{"formula": "rock-salt ZnO", "case": "Na at the Zn position (Na(Zn)), sublattice concentration 1/27", "xc": "LDA", "remark": "doubtful", "net spin moment of the cell [μB]": 0.000, "largest spin moment on one atom [μB]": 0.000}
{"formula": "nevskite (BiSe)", "case": "Cd at the Bi position (Cd(Bi)) (site 2 of 3), sublattice concentration 1/18", "xc": "r²SCAN+D4", "remark": "doubtful", "net spin moment of the cell [μB]": 0.342, "largest spin moment on one atom [μB]": 0.033}
{"formula": "Al₂Ga₄BP₇", "sg": "R3m", "case": "neutral vacancy on the Ga sublattice (V(Ga)) (site 3 of 4), supercell size: 56 atoms", "xc": "LDA", "remark": "doubtful: the moment doesn't fit the electron count, so bands are partly filled on this k-mesh", "net spin moment of the cell [μB]": 1.132, "largest spin moment on one atom [μB]": 0.515}
{"formula": "ordered La₂S₀.₅Se₂.₅", "sg": "Immm", "case": "neutral vacancy on the Se sublattice (V(Se)) (site 1 of 2), supercell size: 30 atoms", "xc": "optB88-vdW", "remark": "doubtful: the moment doesn't fit the electron count, so bands are partly filled on this k-mesh", "net spin moment of the cell [μB]": 0.668, "largest spin moment on one atom [μB]": 0.155}
{"formula": "In₅AgS₄Se₄", "sg": "P4̄2m", "case": "Zn at the In position (Zn(In)) (next to 2 S and 2 Se), sublattice concentration 1/10", "xc": "r2SCAN", "remark": "doubtful", "net spin moment of the cell [μB]": 0.092, "largest spin moment on one atom [μB]": 0.035}
{"formula": "AgRb₅O₂Te", "sg": "P4/mmm", "case": "neutral Te-on-Ag antisite defect (Te(Ag)), supercell size: 36 atoms", "xc": "r²SCAN+D3(BJ)-ATM", "net spin moment of the cell [μB]": 1, "largest spin moment on one atom [μB]": 0.252}
{"formula": "titanite-type CaGe₂O₅", "sg": "C2/c", "case": "Co at the Ca position (Co(Ca)), sublattice concentration 1/4", "xc": "PBEsol", "net spin moment of the cell [μB]": 3, "largest spin moment on one atom [μB]": 2.512}
{"formula": "ordered HfS₁.₄Se₀.₆", "case": "Br at the S position (Br(S)) (site 6 of 7) in a sheet, sublattice concentration 1/14", "xc": "PBEsol", "remark": "doubtful", "net spin moment of the cell [μB]": 0.305, "largest spin moment on one atom [μB]": 0.032}
{"formula": "NiSe₂O₅", "sg": "C2/c", "case": "Fe at the Ni position (Fe(Ni)), sublattice concentration 1/4", "xc": "optB88-vdW", "remark": "doubtful: the moment doesn't fit the electron count, so bands are partly filled on this k-mesh", "net spin moment of the cell [μB]": 2.138, "largest spin moment on one atom [μB]": 3.640}
{"formula": "ZnSn₂Mg₃O₆", "sg": "Pm", "case": "N at the O position (N(O)) (next to 1 Mg and 3 Sn), sublattice concentration 1/24", "xc": "rVV10", "net spin moment of the cell [μB]": 0.985, "largest spin moment on one atom [μB]": 0.303}
{"formula": "γ-Sr₂GeSe₄", "case": "I at the Se position (I(Se)) (3-fold site), sublattice concentration 1/16", "xc": "vdW-DF2", "net spin moment of the cell [μB]": 0.996, "largest spin moment on one atom [μB]": 0.258}
{"formula": "PtSn₂Hf₂Se₁₀", "case": "As at the Se position (As(Se)) (site 3 of 10) in a sheet, 5% As doping", "xc": "r2SCAN", "remark": "doubtful", "net spin moment of the cell [μB]": 1}
{"formula": "zinc-blende InSb", "sg": "F4̄3m", "case": "Rh at the In position (Rh(In)), sublattice concentration 1/16", "xc": "SOGGA11", "remark": "doubtful", "net spin moment of the cell [μB]": 0.588, "largest spin moment on one atom [μB]": 0.144}
{"formula": "Al7P6As", "sg": "R3m", "case": "neutral Al vacancy (site 6 of 7), 56-atom cell", "xc": "PBEsol", "remark": "doubtful: the moment doesn't fit the electron count, so bands are partly filled on this k-mesh", "net spin moment of the cell [μB]": 1.194, "largest spin moment on one atom [μB]": 0.293}
{"formula": "Sn₂CaSrO₆", "sg": "Pmn2₁", "case": "vanadium at the Sn position, sublattice concentration 1/8", "xc": "PBEsol+U", "net spin moment of the cell [μB]": 1, "largest spin moment on one atom [μB]": 0.954}
{"formula": "PdK₂F₆", "sg": "P3̄m1", "case": "neutral vacancy on the K sublattice (V(K)), supercell size: 27 atoms", "xc": "r2SCAN", "net spin moment of the cell [μB]": 1, "largest spin moment on one atom [μB]": 0.141}
{"formula": "AlCrZnS₄", "sg": "Imma", "case": "neutral Al-on-Zn antisite defect (Al(Zn)), supercell size: 28 atoms", "xc": "PBEsol", "remark": "doubtful: the moment doesn't fit the electron count, so bands are partly filled on this k-mesh", "net spin moment of the cell [μB]": 11.18, "largest spin moment on one atom [μB]": 2.621}
{"formula": "V₂BaF₆", "sg": "P3̄1m", "case": "neutral vacancy on the vanadium sublattice (v(V)), supercell size: 27 atoms", "xc": "r2SCAN", "remark": "not the ground state", "net spin moment of the cell [μB]": 13, "largest spin moment on one atom [μB]": 2.322}
{"formula": "InGa3TeSe3", "sg": "P3m1", "case": "Cl substituting for Se (site 2 of 3), 1 in 12", "xc": "BEEF-vdW", "remark": "doubtful: the moment doesn't fit the electron count, so bands are partly filled on this k-mesh", "net spin moment of the cell [μB]": 0.556, "largest spin moment on one atom [μB]": 0.052}
{"formula": "SnMg₆O₈", "sg": "Fm3̄m", "case": "Cu at the Mg position (Cu(Mg)), sublattice concentration 1/24", "xc": "PBEsol", "net spin moment of the cell [μB]": 1, "largest spin moment on one atom [μB]": 0.613}
{"formula": "ordered Sr₀.₅Ca₀.₅N₂", "sg": "C2", "case": "Eu at the Sr position (Eu(Sr)), sublattice concentration 1/4", "xc": "HISS", "net spin moment of the cell [μB]": 7, "largest spin moment on one atom [μB]": 6.789}
{"formula": "CdCs₃Cl₅", "sg": "I4/mcm", "case": "Ga at the Cd position (Ga(Cd)), sublattice concentration 1/4", "xc": "r2SCAN", "net spin moment of the cell [μB]": 1, "largest spin moment on one atom [μB]": 0.330}
{"formula": "anhydrous phase B-type Mg₁₄Ge₅O₂₄", "case": "neutral vacancy on the Mg sublattice (V(Mg)) (site 6 of 6), supercell size: 86 atoms", "xc": "PBEsol", "net spin moment of the cell [μB]": 2, "largest spin moment on one atom [μB]": 0.344}
{"formula": "alpha-quartz GeO₂", "case": "Mo at the Ge position (Mo(Ge)), sublattice concentration 1/9", "xc": "r2SCAN", "net spin moment of the cell [μB]": 2}
{"formula": "HfZr2TiS8", "sg": "P3m1", "case": "V substituting for Ti, 1 in 4", "xc": "r²SCAN+D3(BJ)-ATM", "net spin moment of the cell [μB]": 1, "largest spin moment on one atom [μB]": 1.206}
{"formula": "I", "sg": "P2/c", "case": "neutral vacancy (V(I)) (site 2 of 2), supercell size: 32 atoms", "xc": "HISS", "net spin moment of the cell [μB]": 1, "largest spin moment on one atom [μB]": 0.231}
{"formula": "Ga7AlP6As2", "sg": "Cmm2", "case": "Si substituting for As, 1 in 4", "xc": "r²SCAN+rVV10", "remark": "doubtful", "net spin moment of the cell [μB]": 0.332, "largest spin moment on one atom [μB]": 0.076}
{"formula": "GeAs2Te4", "sg": "R-3m", "case": "V substituting for Te (3-fold site), 1 in 16", "xc": "r²SCAN+rVV10", "remark": "doubtful: the moment doesn't fit the electron count, so bands are partly filled on this k-mesh", "net spin moment of the cell [μB]": 2.519, "largest spin moment on one atom [μB]": 2.330}
{"formula": "Mg₂GeSi₂O₈", "sg": "C2/m", "case": "neutral vacancy on the Mg sublattice (V(Mg)), supercell size: 26 atoms", "xc": "TPSS", "net spin moment of the cell [μB]": 2, "largest spin moment on one atom [μB]": 0.699}
{"formula": "Ni₅Mg₃O₈", "sg": "R3̄m", "case": "Pt at the Ni position (Pt(Ni)) (site 1 of 3), sublattice concentration 1/10", "xc": "r²SCAN+rVV10", "remark": "not the ground state", "net spin moment of the cell [μB]": 18, "largest spin moment on one atom [μB]": 1.691}
{"formula": "KICl2", "sg": "R-3m", "case": "neutral H interstitial, 28-atom cell", "xc": "r2SCAN", "net spin moment of the cell [μB]": 1, "largest spin moment on one atom [μB]": 0.307}
{"formula": "SnSi₁₀C", "sg": "Pm", "case": "neutral vacancy on the Si sublattice (V(Si)) (site 7 of 10), supercell size: 48 atoms", "xc": "LDA", "remark": "doubtful", "net spin moment of the cell [μB]": 0.002, "largest spin moment on one atom [μB]": 0.000}